DFT results

With HSE06, we obtain for Lu₂BaTe₄ [Pnma, No. 62] a computed E_gap of 1.4 eV.

Calculations on Rb₇O₃F [Cmcm, No. 63] with r2SCAN yield a magnetization M of 0.0 Bohr magnetons per atom.